Simulation summary

Compound; Case; Theory; Remark; Initial-state O 1s binding-energy shift (relative to its element's mean in the defect-free film) [eV]; Initial-state O 1s binding-energy shift (relative to the same atom without the defect) [eV]
amorphous InGaZnO4 with a low mass density of 5.24 g cm⁻³; "O atom (neighbours Ga at 1.81 Å (which has 2 O), Zn at 1.95 Å (4 O), Zn at 1.96 Å (4 O); 2.84 Å from the defect) at an O vacancy holding one H (charge -1; as H on metal; the missing O was bonded to 2 Ga and 1 Zn; nearest metals Ga at 1.7 Å, Ga at 1.8 Å, Zn at 3.1 Å, Zn at 3.3 Å and In at 3.4 Å)"; r2SCAN; "not checked against measurements; a learned potential made the glass; metals trap two of the electrons, and in HSE06 such forms are almost never as stable as charge +1; without the cell's charged background, about 0.2 eV higher per unit of positive charge; with the core hole its sign may differ"; -0.34; 0.60